Simulation summary

Crystal & Space group & Case & Functional & Remark & Result \\
\hline
initially clean bixbyite Y$_2$O$_3$(111) after adsorption of 4.6 HCl/nm² & - & cell area 1.94 nm² & r2SCAN+rVV10 & a rebuilt layer, which a real surface needn't reach & mean QTAIM (Bader) atomic charge in the starting surface, surface Y subsequently bonded to 1 added Cl 2.20 e; post-modification mean Bader charge of surface Y bound to 1 added Cl 2.23 e; d$_{bb}$(Y–O), mean over intact back bonds, before modification, surface Y bonded to 1 added Cl 2.269 Å; mean d(Y–O) of intact back bonds, post-modification, surface Y with 1 added Cl 2.327 Å \\
Si-I & - & complex of a substitutional tin atom and a carbon interstitial (Sn$_{\mathrm{Si}}$–C$_{\mathrm{i}}$), charge +1, Cs symmetry, local vibrational mode: the 2nd highest of 2 & DFT-r2SCAN & - & kinetic energy distribution (KED) fraction for the C atom in the defect 0.72; fractional contribution to the mode kinetic energy from a Si neighbour 1.78 Å away from the C of the defect 0.18; fractional contribution to the mode kinetic energy from a Si neighbour 1.83 Å away from the C of the defect 0.08; tilt of the defect C atom's oscillation direction away from ⟨111⟩ 26 degrees \\
[Ga(C$_2$H$_7$NO)(C$_2$H$_8$NO)(OH)(H$_2$O)$_2$]³⁺(aq) & - & octahedral, singlet, ligand bound by 2 alcohol OH and 1 amine N, protonated at amine N and coordinated alcohol O ×2; ligand, in any protonation state: ethanolamine & ωB97M-V/SMD//B3LYP-D4 with 12 explicit outer waters & - & sum of IAO charges on the outer-shell water molecules 0.61 e \\
CH$_3$C(CH$_2$)CH$_2$* → CH$_3$C(CH)CH$_2$* + H* on the N-terminated ε-TaN(10$\bar{1}$1) surface & - & - & rev-vdW-DF2 & not checked against measurements & ΔE$_{rxn}$ (species adsorbed separately) -0.69 eV \\
amorphous multicomponent oxide with In, Ga and Zn cations in a mole ratio of 3:1:1 & - & nearest metal to an H on metal at interstitial H (charge -1) & HSE06 ΔSCF on r2SCAN geometries & not checked against measurements; a learned potential made the glass; most sites include a lasting rearrangement of the glass; most sites probably have a lower form & site-to-site variation (1σ) in the In 3d core-level shift across the 10 sites where the atom in question is In 0.20 eV \\
rutile O$_2$V & - & - & r2SCAN+rVV10//rev-vdW-DF2 & not checked against measurements; has imaginary modes; open d shells are described poorly without a U & ΔH$_f$(298 K) from V(s) and O$_2$(g, 1 bar), harmonic approximation -2.682 eV per atom \\
an isolated pair of neutral As and La atoms & - & lowest electronic state found, classical scattering by the repulsive part of the potential, by centre-of-mass energy & scalar-relativistic CCSD(T) & not checked against measurements & momentum-transfer cross section at 100 eV 5.28 Å²; momentum-transfer cross section at 300 eV 3.24 Å²; momentum-transfer cross section at 1000 eV 1.76 Å²; momentum-transfer cross section at 3000 eV 0.924 Å² \\
third intermediate in the aqueous cleavage of the Si-O bond of SiF3-OSi(OH)3 (a cluster model of SiO2) by H2F3⁻ & - & 3 further explicit waters, etchant at 1 mol/L, associative path; at this point: adduct & ωB97M-V/SMD//B3LYP-D4 & - & Si-O Wiberg bond order (bond to the leaving group) 0.37; IAO charge on the central Si atom 2.01 e; partial charge on the leaving oxygen from intrinsic atomic orbital analysis -0.86 e \\
HF$_2$⁻-mediated Hf–O bond scission in the HfO$_2$ model cluster Hf(OH)$_3$-OHf(OH)$_3$ in water & - & 1 further explicit water, etchant at 1 mol/L, a path on which the metal first binds the new group & r2SCAN-D4/SMD//B3LYP-D4 & this method missed its lab check; in ωB97M-V/SMD it lies below a neighboring minimum, so is no barrier from that side; includes the metal's uptake of water; the metal may hold too few waters; with so few waters the separated reactants lie too high, so the etchant seems too reactive; forms with a further bridge, which can be much lower, were left out & ΔG$_{TS1}$ relative to the sum of the isolated reactants (Hf–F bond making, T = 25 °C) -16.3 kJ/mol \\
Cu$_2$O(100) with bridging OH at an areal density of 5.6/nm², standing in for copper's native oxide & - & reaction Ru(EtCp)2 → C14H17Ru* + H* (by C-H scission, and then H2O leaves to the gas, taking the surface's OH with it; Ru(EtCp)2 = bis(ethylcyclopentadienyl)ruthenium), supercell area of 1.43 nm² & r2SCAN+rVV10 & this method missed its lab check on barriers & transition-state energy relative to the adsorbed state 1.62 eV; energy of the transition state with respect to the separated reactants 0.51 eV \\
amorphous HfO$_2$ with 6.7 OH/nm² & - & reaction O-H* + Ru(tmm)(CO)3 → O-Ru(CO)3(tmm·H)* (Ru(tmm)(CO)3 = tricarbonyl(trimethylenemethane)ruthenium) at a full inhibitor layer of (dimethylamino)trimethylsilane (bound by SiMe3(NMe2) + H* → SiC3H9* + C2H7N; 2.5 per nm²), less one molecule per cell,, at a gas pressure of 10 Pa, in a 1.19 nm² simulation cell & transition-state theory on optB88-vdW//r2SCAN+rVV10 & not checked against measurements; one patch of a glass that a learned potential made; the product can fall back, so it assumes a further step that takes 1 s; with estimated vibrations & log10(r$_{net}$ / s⁻¹) per site at 150 °C, competing reactions neglected -12.9; log10(r$_{net}$ / s⁻¹) per site at 250 °C, competing reactions neglected -12.0; log10(r$_{net}$ / s⁻¹) per site at 350 °C, competing reactions neglected -12.3 \\
Rh adatom on substrate-free graphene with a V$_2$ (divacancy) defect & - & at the transition state for crossing the sheet & r2SCAN+rVV10 & - & out-of-plane distance from the centre plane of the sheet 0.00 Å; Bader charge on the Rh atom 0.58 e; nearest-neighbour Rh–C distance 1.86 Å; deformation energy of the sheet 2.45 eV \\
C_Cu defect 1.0 Å beneath the Al-terminated (001) surface of θ-CuAl$_2$ & - & C does not stay on-site when relaxed & rev-vdW-DF2 & this method missed its lab check on pure metals & ΔE$_f$(C_Cu) vs. CH$_4$(g) − 2 H$_2$(g) and solid Cu 2.48 eV; energy of the impurity at this site relative to the same kind of site 3.5 Å deep (negative means more stable here) -0.94 eV \\
4H-CSi & P6$_3$mc, No. 186 & boron substituting for silicon (B$_{\mathrm{Si}}$), Si(h) site, total magnetization 1 μ_B (q = 0) and 0 μ_B (q = -1) & DD-r2SCAN & - & generalised configuration coordinate offset ΔQ between the 0 and -1 charge states 1.91 amu^½ Å; maximum ionic displacement between the 0 and -1 charge states 0.38 Å \\
bare RuAl(110) surface & - & surface Ru atom (bonded to 6 Al and 4 Ru, and to Cl of the adsorbate; level with the adsorbate-free surface's top heavy atom; one of 3 alike) beside reacted WCl6 (split into Cl4W (on Al and Ru) and 2 × Cl (on Al and Ru)), adsorbate coverage of 1.00 per nm² & RPBE ΔSCF on r2SCAN+rVV10 geometries & its lab check passed, but had no case like this; its calibration, in a metal, may not carry over; other products may be lower & Fermi-referenced Ru 3d5/2 XPS binding energy calibrated to a single measured peak 278.71 eV \\
Fe(CO) + Cl⁻ channel of DEA to gaseous FeCl(CO) & - & - & CCSD(T)//ωB97X-D3(BJ) & not checked against measurements; a ground state's spin is unsure & thermochemical reaction threshold ΔE(0 K) 1.41 eV \\
hexagonal AlPd$_2$Y & P6$_3$/mmc, No. 194 & r2SCAN lattice parameters and atomic positions & DFT-PBEsol & - & ρλ along the a axis at constant λ 10.5 ×10⁻¹⁶ Ω m²; ρ₀λ product along c (constant mean free path approximation) 15.5 ×10⁻¹⁶ Ω m²; product of bulk resistivity and electron mean free path ρ$_{0λ}$ (constant λ, conductivity averaged over directions) 11.8 ×10⁻¹⁶ Ω m² \\
amorphous oxide of Ga and Zn in the atomic ratio 1:1 & - & O atom (neighbours Ga at 1.83 Å (which has 4 O), Zn at 2.00 Å (4 O), Zn at 2.04 Å (4 O), Ga at 2.21 Å (4 O); 3.37 Å from the defect) at an O vacancy (charge +1; the missing O was bonded to 2 Ga and 1 Zn; nearest metals Ga at 1.8 Å, Zn at 2.0 Å, Ga at 2.7 Å, Ga at 3.5 Å and Ga at 3.6 Å) & LAK on r2SCAN geometries & a learned potential made the glass; this form is never the stable one in HSE06 & l = 0 component of the spin population in the atom's PAW augmentation sphere 0.005 electrons; l = 1 projected spin population in the atom's PAW augmentation sphere 0.042 electrons \\
MoF₅ + SiI₃ → MoF₄ + SiFI₃ reaction with all species adsorbed on the Si-terminated (112) surface of the tetragonal phase of MoSi₂ & - & - & r2SCAN+rVV10//rev-vdW-DF2 & this method puts whole depositions too far uphill; an adsorbate has partly split & ΔE$_{rxn}$ (species adsorbed separately) -0.45 eV \\
bare Co(0001) & - & reaction Mo(C6H6)2 → Mo(C6H6)* + C6H6*, 0.84 nm² cell, gas at 10 Pa & transition-state theory on rev-vdW-DF2//r2SCAN+rVV10 & this method missed its lab check on sticking probabilities; a higher saddle may lie on the way; a structure isn't fully relaxed; crowded by its periodic images; the adsorbed molecule has a nearly broken bond; the saddle covers only part of the step; with estimated vibrations & log10(r$_{net}$ / s⁻¹) per site at 150 °C, competing reactions neglected -0.1; log10(r$_{net}$ / s⁻¹) per site at 250 °C, competing reactions neglected 2.3; log10(r$_{net}$ / s⁻¹) per site at 350 °C, competing reactions neglected 3.2; log10(r$_{net}$ / s⁻¹) per site at 450 °C, competing reactions neglected 2.8 \\
Al$_{0.75}$Sc$_{0.25}$N in the wurtzite structure with 2.08% of its cations and 2.08% of its nitrogen atoms removed to form compensating vacancies & - & zero pressure, one Al$_{35}$Sc$_{12}$N$_{47}$ SQS, single-domain state & r2SCAN+rVV10 & - & clamped-ion e33 -0.41 C/m²; internal-relaxation part of the piezoelectric stress coefficient e33 2.88 C/m²; C33 (clamped-ion) 370 GPa \\
an isolated pair of neutral S and Ir atoms & - & lowest electronic state found, head-on collision, by centre-of-mass energy & scalar-relativistic ωB97M-V & not checked against measurements & minimum approach distance at an energy of 300 eV 0.824 Å; minimum approach distance at an energy of 1000 eV 0.590 Å; minimum approach distance at an energy of 3000 eV 0.4159 Å \\
amorphous In-Ga-Zn oxide (In:Ga:Zn = 1:3:6) & - & Zn atom (with a share of the trapped electrons; neighbours O at 1.94, 1.94 and 2.37 Å; nearest metal Ga at 2.36 Å; 1.82 Å from the defect) at an O vacancy holding one H (charge -1; as H on metal; the missing O was bonded to 2 Ga and 2 Zn; nearest metals Ga at 1.3 Å, Zn at 1.8 Å, Zn at 2.0 Å, Zn at 3.1 Å and Ga at 3.6 Å) & DFT-r2SCAN & a learned potential made the glass; metals trap two of the electrons, and in HSE06 such forms are almost never as stable as charge +1; includes a lasting rearrangement of the glass & number of s electrons gained within the atom's sphere on introducing the defect 0.08 \\
gas-phase reaction Y(nPr)Cl2 → YCl2 + nPr & - & - & r2SCAN-D4//PBE0-D3(BJ) & not checked against measurements & bond dissociation enthalpy, ΔH_298 262.1 kJ/mol \\